Crystal & Case & Method & Remark & Transition level above valence band of amorphous InGaZnO4 (+6/+4) [eV] \\
\hline
V_O–S complex near the a-SiO2/a-InGaZnO4 interface, model 2 & 1.3 Å into the a-InGaZnO4 from interface 2 & HSE & one site in one model; the glass itself may hold the carrier; the passivant doesn't stay bonded at the defect; includes a wider rearrangement of the stack; an unsure charge correction; its depth differs with its charge; this method missed its lab check & 1.84 \\